- Pd4Cu5Sb (space group P-1): r²SCAN average volume per atom 13.9 Å³ per atom